Simulation summary

With HSE12s, we obtain for tetragonal Ni₈P (100) (space group I4/mmm) (10.9 Å thick) (remark: doubtful: it includes the strain energy of another functional's geometry) a surface energy of 0.36 J/m2.